Calculated properties

PBEsol run on SrSnP, (100) thin film, roughly 9 angstroms thick, using the ordered phase's crystallographic axes, outermost tin atoms replaced by aluminum finished: work function = 3.12 eV
r2SCAN+rVV10 run on Na3BiO4 (P2/c, monoclinic), substitutional Zr on the Bi site (Zr(Bi)), on 1 of 4 sublattice sites (remark: doubtful: it includes the strain energy of another functional's geometry) finished: substitution energy = -6.07 eV
PET-OMAD-S (machine-learned potential) run on ScZrGa2Ge2 (Amm2, orthorhombic), (0 1 0) surface, d_slab = 9.7 Å finished: surface energy = 1.34 J/m2
PBE run on nickel hydride (Fm-3m, cubic), (0 0 1) surface, d_slab = 5.6 Å finished: surface energy = 1.26 J/m2
PBEsol run on Rb2TeSe4 (C2/m, monoclinic), substitutional Nb on the Te site (Nb(Te)), doped with 16.7% niobium finished: net spin moment of the cell = 1 μB, largest spin moment on one atom = 0.653 μB
PBE run on Ge3Si3N8 (Imm2, orthorhombic), substitutional In on the Ge site (In(Ge)) (4-fold site), on 1 of 6 sublattice sites (remark: doubtful: it includes the strain energy of another functional's geometry) finished: substitution energy = 2.72 eV
PW91 run on Co4HfZrSi4 (C2/m, monoclinic), (0 1 0) surface, d_slab = 7.5 Å (remark: doubtful: it includes the strain energy of another functional's geometry) finished: surface energy = 2.68 J/m2
HSE06@PBE run on NaCl-type barium sulfide, (0 0 1) surface, d_slab = 9.6 Å finished: electron affinity = 1.79 eV; vs expt.: BaS (cubic, Fm-3m): electron affinity = 0.84 eV (800 K)
PBE run on Na6SbBi (P-6m2, hexagonal), (11-20) surface, d_slab = 8.1 Å finished: mean distance to the nearest neighbour = 3.101 Å, distance between the film's outermost nuclei = 5.513 Å, shortest distance between two atoms = 3.009 Å
BLYP run on Ir2Co3 (Immm), (001) surface, 19.4 Å film finished: theoretical band gap = 0.00 eV
r2SCAN+SOC run on ZrPtGe2 (Pmn21, orthorhombic), (0 1 0) surface, d_slab = 6.2 Å finished: work function = 3.94 eV
PBE run on PtSn4 (C2/c), neutral O interstitial, 30-atom cell, Sn-rich (remark: doubtful: it includes the strain energy of another functional's geometry) finished: defect formation energy = -1.11 eV